First-principles data

Formula, System, Theory, Remark, "Hf 4f7/2 core-level binding energy (CLBE, from the surface's pre-adsorption vacuum level, aligned to one measured peak) [eV]"
bare (001) surface of monoclinic HfO2, "surface Hf atom (bonded to 5 O, and to F of the adsorbate; 0.9 Å below the adsorbate-free surface's top heavy atom) beside intact adsorbed SF6, coverage 0.95 per nm²", PBEsol ΔSCF on r2SCAN+rVV10 geometries, "its lab check passed, but had no case like this; the surface is metastable, as it has a lower form; its calibration, in a metal, may not carry over; less sure for a transition metal in a compound", 21.88